First-principles data

formula & space group & case & theory & remark & result & observed \\
\hline
titanium disulfide (TiS2) & - & 2D sheet, in the TiSe2 lattice & hybrid DFT (HSE06) & - & electron affinity χ 5.39 eV & - \\
CuZr & Pm-3m & - & DFT (PBE) & - & mean atomic volume 17.5 A^3/atom & - \\
orthorhombic MnFe2Pt3Ni6 & Pmm2 & - & DFT (PBE) & - & magnetization M 1.19 μB/atom & - \\
Si4Ge3Sn & Pm & -1% biaxial strain in the (001) plane & hybrid DFT (HSE06) & - & calculated bandgap energy 0.39 eV & - \\
NiAs-type MoN & P63/mmc & -3% uniaxial strain along [1-100] & LAK & - & density of electronic states g(E) within roughly 0.2 eV on either side of the Fermi level 0.468 states/eV per atom; mean Fermi velocity ⟨v_F⟩ 6.982 10⁵ m/s & - \\
monoclinic BaCa3O4 & C2/m & - & DFT (PBEsol) & - & length of lattice vector a 11.63 Å; length of lattice vector b 3.486 Å; cell parameter along the c axis 6.186 Å; density ρ 4.328 g/cm^3; mean NN distance 2.376 Å; β angle of the conventional unit cell 100.2 degrees & - \\
monoclinic BaSrSi4 & P2/m & -0.75% (010) biaxial strain & PET-MAD-S 1.6 (machine-learned potential) & - & elastic strain energy 0.769 meV/atom; half-trace of the in-plane stress tensor (compression negative) -0.691 GPa & - \\
monoclinic GeWSe4 & P2/m & - & PET-OMat-S (machine-learned potential) & doubtful: it includes the strain energy of another functional's geometry & heat of formation -0.23 eV per atom & - \\
BaCdSnH2 & P3m1 & - & MACE-MPA-0 (machine-learned potential) & - & lowest zone-centre optic mode frequency (negative when imaginary) 68.90 cm-1 & - \\
tetragonal NaKNiF4 & I4mm & - & DFT (PBEsol) & - & heat of formation -2.25 eV per atom & - \\
NbReS2Se2 & P-6m2 & +3% biaxial strain in the (0001) plane, other dimensions held & r2SCAN+D3(BJ) & - & mean NN distance 2.514 Å; smallest first-neighbour distance of sulfur 2.434 Å; largest S–ligand distance in the first coordination shell 2.434 Å & - \\
orthorhombic PdPtGe & Amm2 & sheared by +5.4% between the [010] and [001] axes & DFT (LDA) & - & density of electronic states g(E) within roughly 0.2 eV on either side of the Fermi level 0.231 states/eV per atom & - \\
monoclinic TaVO5 & P21/m & sheared by +6.75% between the [100] and [010] axes & DFT (PBEsol) & doubtful & electron band mass 3.78 m_0 & - \\
Hg3S2Se & Cm & - & DFT (PBEsol) & - & heat of formation -0.20 eV per atom & - \\
L12 FePt3 & - & - & DFT (PBE) & not the ground state & magnetization M 1.05 μB/atom & FePt3 (disordered fcc, Fm-3m): saturation moment per atom 1 μB (disordered by cold working, low temperature) \\
NiCu2Al & R-3m & - & vdW-DF-cx & - & density of electronic states g(E) within roughly 0.2 eV on either side of the Fermi level 0.604 states/eV per atom; mean Fermi velocity ⟨v_F⟩ 4.390 10⁵ m/s & - \\
TaAg & P4/nmm & - & DFT (r2SCAN) & - & lowest zone-centre optic mode frequency (negative when imaginary) 111.6 cm-1 & - \\
Ba3ZrSn2O9 & P-3m1 & - & DFT (PBE) & without LO-TO splitting & highest optical phonon frequency at Γ 737 cm-1 & - \\
orthorhombic TaNb3N4 & Pmm2 & (001) biaxial strain, ε_∥ = +4.5%, ε_⊥ = 0 & PET-OMat-S (machine-learned potential) & - & lowest zone-centre optic mode frequency (negative when imaginary) 142.3 cm-1 & - \\
rhombohedral Ga4As3Sb & R3m & -2.4% (0001) biaxial strain & DFT (LDA) & - & mean atomic volume 23.0 A^3/atom & - \\
2H-tungsten diselenide & - & (0001) biaxial strain, ε_∥ = +2%, ε_⊥ = 0 & PET-OMat-S+D3(BJ) (machine-learned potential) & - & elastic strain energy 11.11 meV/atom; half-trace of the in-plane stress tensor (compression negative) 4.261 GPa & - \\
orthorhombic AlGaZnO4 & Imma & - & DFT (PBEsol) & - & heat of formation -2.31 eV per atom & - \\
trigonal Mg2CdZnO4 & P3m1 & P3m1 ordered phase, 40% dissimilar pairs & MACE-MPA-0 (machine-learned potential) & - & mean atomic volume 13.3 A^3/atom & - \\
trigonal RuRhCo2 & P3m1 & - & PET-OMat-S (machine-learned potential) & - & C44 96.74 GPa; Poisson's ratio (Voigt–Reuss–Hill average) 0.277; longitudinal wave speed c_L in a polycrystal 5.878 km s⁻¹; aggregate shear-wave velocity V_S 3.265 km s⁻¹; Debye temperature from elastic constants 465.3 K & - \\
AlB2-type niobium diboride & - & - & optB88-vdW & - & lowest zone-centre optic mode frequency (negative when imaginary) 400.2 cm-1 & - \\
tin disulfide (SnS2) & - & 2D sheet, ε_biax = +1% in plane & DFT (PBEsol) & - & calculated smallest valence-to-conduction band gap at the same k-point 1.806 eV & - \\
antimony(III) telluride (Sb2Te3) & - & 2D sheet & RPBE & - & electron affinity χ 4.24 eV & - \\
monoclinic BTO (BaTiO3) & Pm & (001) biaxial strain, ε_∥ = +1.5%, ε_⊥ = 0 & DFT (PBE) & - & elastic strain energy 5.230 meV/atom; half-trace of the in-plane stress tensor (compression negative) 3.378 GPa & - \\
orthorhombic InAl2PAs2 & Imm2 & - & DFT (r2SCAN) & - & mean atomic volume 23.7 A^3/atom & - \\
Rb2KAlF6 & Fm-3m & - & DFT (r2SCAN) & doubtful & harmonic average of the effective mass of holes over crystal directions 6.637 m_0 & - \\
orthorhombic NbTa & Cmmm & - & RPBE & - & electronic density of states at the Fermi level N(E_F) 1.446 states/eV per atom; mean Fermi velocity ⟨v_F⟩ 5.292 10⁵ m/s & - \\
monoclinic Au3Ag2In2Bi3 & C2/m & - & DFT (PBEsol) & - & length of lattice vector a 14.34 Å; length of lattice vector b 4.389 Å; cell parameter along the c axis 10.33 Å; density ρ 11.67 g/cm^3; mean NN distance 2.820 Å; β angle of the conventional unit cell 133.3 degrees & - \\